crystal; symmetry; theory; remark; electron effective mass [electron masses]
WMoS3Se; No. 6; optB86b-vdW; doubtful; 0.57